r2SCAN meta-GGA gives an added Pt atom in a-Si2N2O (charge 0, mean over cells) (remark: a learned potential made the glass; the guest binds to a flaw of the glass in some cells) a Q_Bader(Pt) at the initial minimum of the migration path of -0.38 e, a total spin moment at the initial state (IS) of the hop of 0.0 Bohr magnetons, a minimum Pt–neighbour separation at the beginning of the migration path of 2.10 Å and an elastic strain energy of the glass network at the start of migration of 2.18 eV.